rhombohedral AlIn₆N₅Sb₂ (R3m) | AM05 | electronic density of states near the Fermi level (within about 0.4 eV): 0.197 states/eV per atom
monoclinic PtTi₅ (C2/m), constrained to the V₅Pt lattice | PBEsol | incompressibility: 261 GPa